First-principles data

HSE06 predicts that oxygen interstitial near the heterointerface of an amorphous HfO₂ film on amorphous In₂O₃ (interface 1, 1.0 Å inside the a-In₂O₃, the +2 charge state binding to 1 Hf and 2 In, the -2 state to 2 Hf and 2 In) (remark: one site in one model; a metastable level; the glass itself may hold the carrier; the defect moves or rebonds away from this site; not converged with the cell's size; its depth differs with its charge; this method missed its lab check; includes rebonding) has a vertical level above valence band of amorphous In2O3 (charge -1 to -2) of 2.79 eV, a relaxation energy after the vertical transition (charge -1 to -2) of 1.53 eV, a vertical level above valence band of amorphous In2O3 (charge -2 to -1) of 0.09 eV, a relaxation energy after the vertical transition (charge -2 to -1) of 1.17 eV and a mass-weighted displacement ΔQ between the charge states (-1/-2) of 8.8 amu^½ Å.